Calculated properties

Task: estimate the GGA-PBEsol result for LaZnGa2AlP4O [P3m1].
Answer: E_form -1.03 eV atom⁻¹

Q: What does r²SCAN give for Pd5CdS [P4/mmm]?
A: The magnetization M is 0.00 μ_B/atom.

Task: estimate the optB86b-vdW result for PdPb3Bi2 [P4/mmm].
Answer: magnetization M 0.00 μ_B/atom

In the lab, AlN (P63mc) shows a bulk modulus of 210 GPa (wurtzite, 300 K, adiabatic, derived from single-crystal stiffnesses).
Task: estimate the r2SCAN+rVV10 result for wurtzite AlN.
Answer: compression modulus 212 GPa